Relaxed structures from a DFT study of the aqueous cleavage of the Si-N bond of Si(OH)3-N(SiH3)2 (a cluster model of silicon nitride) by HF with HCl; 3 further explicit waters, its parts already together

They can include metastable forms and fragments. Learned potentials proposed many of the starting structures.

The reactants' complex (1 Cl, 1 F, 17 H, 1 N, 6 O and 3 Si atoms, singlet), relaxed in B3LYP-D4 in a continuum of water:
29
pbc="F F F"
O -1.977 -0.713 -0.167
Si -0.458 -0.319 -0.55
O -0.239 1.231 -0.92
O 0.67 -0.99 0.392
N -0.171 -1.205 -2.129
Si 1.622 -1.546 -2.474
Si -1.2 -2.738 -2.342
F -3.19 0.985 1.408
Cl 0.542 -0.555 3.386
O 2.514 1.68 2.308
O 0.505 2.877 0.993
O -1.351 1.805 2.652
H -2.522 -0.1 0.392
H 0.077 1.896 -0.24
H 0.638 -0.9 1.385
H 1.918 -2.804 -1.768
H 1.695 -1.692 -3.939
H 2.387 -0.389 -1.981
H -0.545 -3.467 -3.445
H -1.101 -3.463 -1.065
H -2.559 -2.293 -2.687
H -2.357 1.366 1.98
H 0.653 3.821 0.827
H 1.993 0.938 2.694
H 3.157 1.253 1.72
H 1.326 2.525 1.436
H -0.479 -0.555 -2.874
H -0.745 2.315 2.051
H -0.804 1.036 2.957
